DFT results

formula; symmetry; case; theory; remark; E_vac − EF [eV]
Ag2Cu7; Immm; (110) surface, 8.4 Å film; r²SCAN+D4; -; 4.65
Pd2AgGa; -; (110)-oriented film, around 8 angstroms thick, outermost silver swapped out for lithium; r2SCAN; doubtful; 4.26
RhCu3Al6; P3m1; (11-20) surface, 6.2 Å film; PBEsol; -; 4.67
orthorhombic Fe2NiTe2; Ibam; two-dimensional structure, layer count 2; r²SCAN+D3(BJ); -; 4.29